formula & symmetry & method & result \\
\hline
CsK2AgS2 & Pnnm & r2SCAN+rVV10 shifted to the HSE06 gap & direct absorption onset at α = 1 μm⁻¹ 3.78 eV; theoretical absorption edge offset above E$_{g}$ 0.42 eV; direct absorption onset at α = 10 μm⁻¹ 3.98 eV; optical absorption coefficient for vertical transitions at a wavelength of 589 nm 0.00 per μm; theoretical maximum power conversion efficiency of a 0.5 μm thick solar cell from direct absorption 0.3 % \\
Yb2Ni3B6 & Cmmm & r2SCAN meta-GGA & incompressibility 188 GPa \\
Pd$_{6}$Ba$_{2}$SiAs & R$\bar{3}$m, #166 & r2SCAN meta-GGA & Fermi-level DOS projected onto Ba 5d orbitals (per eV per Ba atom) 0.33; Fermi-level DOS projected onto Pd 4d orbitals (per eV per Pd atom) 0.26; Fermi-level DOS projected onto Si 3p orbitals (per eV per Si atom) 0.86; Fermi-level DOS projected onto As 4s orbitals (per eV per As atom) 0.078; Fermi-level DOS projected onto As 4p orbitals (per eV per As atom) 0.24 \\
RbCa(CO3)F & P-6m2 & HSE06 hybrid DFT & theoretical direct gap E$_{g}$^dir 6.15 eV; bandgap calculated with spin–orbit coupling (SOC) 6.15 eV \\